Q: What does r²SCAN+SOC give for the (100) facet of Ba2GaAsP (space group Pmmn) (8.6 Å thin film)?
A: The ionization potential (IP) is 3.86 eV.

Task: estimate the DFT-r2SCAN result for the (11-20) facet of Cs5AuAs2 (space group R-3m) (9.2 Å thin film).
Answer: ionization potential (IP) 1.97 eV